Crystal	Case	Method	Remark	Result
bixbyite indium(III) oxide	Ti_In–v_In pair, charge -1, spin 1/2, on the In site with 6 O at a mean 2.18 Å and the In site with 6 O at a mean 2.19 Å, about C1 symmetry, nucleus: In with 6 O at 2.13 to 2.23 Å, 4.7 Å from the atom with the most spin	r2SCAN on HSE06 geometries	this charge is never the stable one; the sign means little, as η is near 1	e²Qq/h of ¹¹⁵In -106 MHz
adlayer of Cp on Si-terminated C49-TiSi2(021) (axes a < c < b)	1.9 nm² surface supercell	RPBE//rev-vdW-DF2	not checked against measurements	mean formation energy per adsorbate at 0.5 per nm², against CH4(g) and H2(g) 6.79 eV; mean formation energy per adsorbate at 1.1 per nm², against CH4(g) and H2(g) 6.80 eV; mean formation energy per adsorbate at 1.6 per nm², against CH4(g) and H2(g) 6.83 eV; mean formation energy per adsorbate at 2.1 per nm², against CH4(g) and H2(g) 6.94 eV; mean formation energy per adsorbate at 2.6 per nm², against CH4(g) and H2(g) 7.07 eV; mean formation energy per adsorbate at 3.2 per nm², against CH4(g) and H2(g) 6.98 eV
gas-phase dissociation BH2(NEt2) → BH(NEt2) + H	-	ωB97M-V//ωB97X-D3(BJ)	not checked against measurements	bond dissociation energy D_0 4.57 eV
a single Cu adatom on Mg(0001)	-	RPBE	the same calculation in r2SCAN+rVV10 missed its lab check on barriers	lowest hopping diffusion barrier 0.028 eV